Within DFT-PBEsol, the (11-20) surface of NiAl7 in P-6m2 (5.7 Å film) (remark: doubtful) is found to have a N(E) within ~0.2 eV of EF of 0.454 states/eV per atom.
A sheet of MoSSe was studied in DFT (LDA) (remark: doubtful), where its conduction band minimum below the vacuum level equals 4.00 eV.
The (101) surface plane of CuAl2-type Zr₂Fe (6.3-Å-thick slab) was studied in WC, where its N(E) within ~0.2 eV of EF equals 1.361 states/eV per atom.
Within DFT-PBE, Ta₂ReRu in #225 is found to have a volume of 16.2 Å3/atom.
Within DFT-HSE06, the (010) surface plane of Ga₃AlN₃P in #8 (5.0-Å-thick slab) is found to have a theoretical lowest direct bandgap of 2.377 eV.
A silicon dopant on an antimony site (Si(Sb)) in marcasite CrSb₂ (1 out of 16) was studied in DFT-PBE (remark: not the ground state), where its N(E) within ~0.4 eV of EF equals 0.493 states/eV per atom, its spin polarization near the Fermi level equals -10.90 %, its total spin magnetic moment of the cell equals 22.81 μ_B and its maximum spin magnetic moment on a single atom equals 2.909 μ_B.
Within DFT (LDA), Co₂CuAu₃In₆ in #10 (remark: doubtful: it includes the strain energy of another functional's geometry) is found to have a formation energy referenced to the Cmmm phases of CoAuIn₂ and CuAuIn₂ of -13.05 meV/atom.
BiSbTe₃ in #10 was studied in PBE+D3(BJ), where its mean interlayer distance equals 10.03 Å.
The (100) surface plane of ZrTa₅C₆ in #12 (14.4-Å-thick slab) was studied in DFT-r2SCAN (remark: doubtful: it includes the strain energy of another functional's geometry), where its surface energy γ equals 3.64 J/m².
A (111) surface slab of Nb (about 8 Å thick, with silver in place of the outermost niobium) was studied in DFT-PBEsol, where its work function φ equals 4.21 eV.
The (110) surface of NbP in I41md (7.0 Å film) was studied in DFT-PBEsol, where its work function φ equals 3.99 eV.
Within DFT-PBEsol, the (001) surface plane of orthorhombic NiSi in #62 (5.5-Å-thick slab) is found to have a ⟨dNN⟩ of 2.227 Å, an extent of the slab's atomic coordinates along the surface normal of 3.910 Å and a shortest nearest-neighbor distance of 2.203 Å.